{"formula": "amorphous Al2O3 with 7.2 OH/nm²", "case": "reaction O-H* + MoOCl4 → O-MoOCl3* + HCl at a full inhibitor layer of (dimethylamino)trimethylsilane (bound by SiMe3(NMe2) + H* → SiC3H9* + C2H7N; 2.7 per nm²), less one molecule per cell,, 1.11 nm² surface unit cell", "xc": "r2SCAN+rVV10", "remark": "one patch of a glass that a learned potential made; the slab has a lower form", "Bader charge of the reacting O atom at the transition state [e]": -1.19, "Bader charge of the reacting H atom at the transition state [e]": 0.50, "Bader charge of the reacting Mo atom at the transition state [e]": 2.51, "Bader charge of the reacting Cl atom at the transition state [e]": -0.55}